DFT results

According to EAM (force field), Fe₂Pt₄Ni₃ [#12] (remark: without LO-TO splitting) has a highest zone-center phonon frequency of 248 cm⁻¹.

According to r2SCAN, In substituting for Ta (3-fold site) in Ba5Ta4O15 [P-3m1] (1 in 4) has a lattice constant a of 5.798 Å, a lattice constant c of 12.10 Å, a mean distance from the doped site to its 3 nearest neighbours of 2.120 Å and a change in volume per atom of 2.066 %.

According to PET-OMat-S (machine-learned potential), Sc10Bi3Sb5Te2 [Amm2] has a volume of 26.2 Å³ per atom.

According to r2SCAN, Rh substituting for Ge in chalcopyrite ZnGeP2 [I-42d] (1 in 10) has a substitution energy of 0.80 eV.

According to r2SCAN+rVV10, a Ni-on-Ge substitution in Zr₄Co₇Ge₆ [#229] (site fraction 1/12) has a substitution energy of 1.61 eV.

According to PBEsol, a (100)-oriented surface of Cr₂B [#140] (slab thickness = 5.1 Å) has a work function of 3.91 eV. When Cr2B (phase not stated) is measured, the work function is 2.58 eV (298 K).

According to r2SCAN0, Be₃ZnTe₄ [#215] has a theoretical widest gap near the Fermi level of 3.566 eV and a theoretical gap between filled and empty levels of 3.566 eV.

According to SG4, Sc₂ZrCoCu₂Al₃ [#38] has a volume of 16.1 Å³ per atom.

At the HSEsol+SOC level, a 2D form of Hf₂ZrS₃Se₃ [#157] (3-layer stack) shows a mean electron effective mass of 0.42 electron masses.

At the r2SCAN level, AgCu [#166] shows a lattice constant a of 2.777 Å, a lattice constant c of 13.10 Å, a density of 9.761 g/cm³, a mean distance to the nearest neighbour of 2.708 Å and a shortest distance between two atoms of 2.708 Å. In the lab, AgCu (amorphous) shows a density of 9.75 g/cm³ (metallic glass).

According to HISS, the (10-10) surface of Zr3NiCu2Al3 [P-62m] (22.5 Å film) has a theoretical band gap of 0.00 eV.

At the PET-OMAD-S+D3(BJ) (machine-learned potential) level, a neutral As interstitial in In5GaAs5Sb [Cm] (36-atom cell, from the pure elements) shows a formation energy of 2.02 eV.